Computed values

When the (11-1) surface of PdAl4F15 in C2/c is calculated with r²SCAN, the adsorbate bond length d(CO) is 1.123 Å.